| crystal | space group | system | method | remark | spacing of the Co-Co neighbours stretched most by the load at 27.5% strain in tension [angstrom] | spacing of the Co-Co neighbours stretched most by the load at 30% strain in tension [angstrom] | spacing of the Co-Co neighbours stretched most by the load at 32.5% strain in tension [angstrom] | spacing of the Co-Co neighbours stretched most by the load at 35% strain in tension [angstrom] | spacing of the Co-Co neighbours stretched most by the load at 37.5% strain in tension [angstrom] |
|---|---|---|---|---|---|---|---|---|---|
| Co | P63/mmc | constant hydrostatic P = 8 GPa, tension ∥ [0001], other σ_ij relaxed, σ and ε referenced to the state under P alone | DFT-PBEsol | past the first instability in PBEsol | 2.848 | 2.890 | 2.932 | 2.975 | 3.018 |